{"compound": "MgCdSSe", "space_group": "R3m", "system": "(11-20) surface, 8.3 Å film", "method": "HSE", "IP [eV]": 6.8}
{"compound": "(112̄0)-oriented MgZnSe₂ surface", "space_group": "P3m1, trigonal", "system": "t_film = 4.1 Å", "method": "HSE06@PBE", "conduction band minimum below the vacuum level [eV]": 3.1}
{"compound": "(010)-oriented Pt₂AuAg surface", "space_group": "C2/m, monoclinic", "system": "t_film = 4.2 Å", "method": "GGA-PBEsol", "surface energy γ [J m⁻²]": 1.9}
{"compound": "Si7C", "space_group": "P-43m", "system": "neutral C vacancy, 32-atom cell, Si-rich", "method": "optB88-vdW", "remark": "doubtful: it includes the strain energy of another functional's geometry", "E_f [eV]": 3.4}